First-principles data

In the lab, Fe2Co (phase not stated) shows a saturation magnetisation of 2.43 T (298 K, saturation induction, approximate composition). We ran r²SCAN on Fe2Co (#2) and found that its magnetisation is 2.46 T and its spin polarisation at Fermi level is -28 %.
When Cu3BS4 (#121) is calculated with r²SCAN, the nearest neighbours (B–S) is 1.93 Å and the nearest neighbours (Cu–S) is 2.25 Å.
When PrAuGe (P63mc) is calculated with r²SCAN, the electrons per atom (filled shells, Ge 4p) is 3.2 and the band centre from the Fermi level (filled shells, Ge 4p) is -2.74 eV.
When Zn3(VO)2(PO4)4 (#42) is calculated with r²SCAN, the gap slope with pressure is -2.7 meV/GPa, the computed gap slope with log volume is 0.13 eV, the computed least direct gap slope with log volume is 0.04 eV and the hydrostatic bulk modulus is 48.5 GPa.
When C8H6BrN3O2 (P-1) is calculated with r2SCAN+rVV10, the electron density of states mass is 5.4 m_e, the effective density of conduction states at 300 K is 3.1e+20 per cm³, the distance to the next conduction band is 0.24 eV, the hole mass is 3.3 m_e, the hole density of states mass is 3.3 m_e and the effective density of valence states at 300 K is 1.5e+20 per cm³.
We ran r²SCAN on FrZn3F9 (#191) and found that its states at Fermi level with spin-orbit coupling is 0.37 per eV per atom.
When Hg4CdAs2I4 (P21) is calculated with r2SCAN+rVV10, the field gradient Vzz (Cd) is 4.75 ×10²¹ V/m² and the field gradient's asymmetry (Cd) is 0.39.
When lithium tetrahydroberyllate (#121) is calculated with HSE06, the computed band gap is 5.24 eV.
We ran r²SCAN on KTbP2O7·2H2O (P21/c) (remark: 4f levels left out) and found that its energy above hull is 22 meV/atom and its density is 3.30 g/cm³.
When TeS (#1) is calculated with r2SCAN+rVV10, the mean Bader basin volume (Te) is 32.1 Å³ and the mean Bader basin volume (S) is 25.1 Å³.
We ran r²SCAN on BaMnAsF (#129) and found that its mean Bader charge (Ba) is 1.56 e, its mean Bader charge (Mn) is 0.79 e, its mean Bader charge (As) is -1.49 e and its mean Bader charge (F) is -0.86 e.
We ran r²SCAN on Sc2Zn3Ge3 (#47) and found that its mean Bader charge (Sc) is 1.45 e, its mean Bader charge (Zn) is -0.18 e and its mean Bader charge (Ge) is -0.79 e.